DFT results

Al<sub>2</sub>GaInO<sub>6</sub> in Cm, monoclinic
functional: PBE
remark: doubtful: it includes the strain energy of another functional's geometry
energy of mixing from GaAlO3 and InAlO3 in the C2/m structure: 31.61 meV/atom